When the Si(Hf)-Sc(Hf) associate in monoclinic HfO2 (0 charge state, S = 1/2, symmetry close to C1) is calculated with hybrid DFT (HSE06) (remark: a lower, rearranged state exists), the net spin on all the Hf atoms is -0.02 electrons, the net spin on all the O atoms is 1.02 electrons, the net spin on all the Sc atoms is 0.00 electrons and the net spin on all the Si atoms is 0.00 electrons.
We ran PBEsol on HSE06 geometries on Hf on Zr's site next to Nb on Zr's site in monoclinic ZrO2 (P21/c) (charge -1, spin 1, about C1 symmetry) and found that its net spin on all the Hf atoms is 0.01 electrons, its net spin on all the Nb atoms is 1.25 electrons, its net spin on all the O atoms is 0.47 electrons and its net spin on all the Zr atoms is 0.28 electrons.